Calculated properties

[GAM] Nb2Fe3Co (P63/mmc), at 4 GPa: net magnetic moment μ = 1.47 μ_B/atom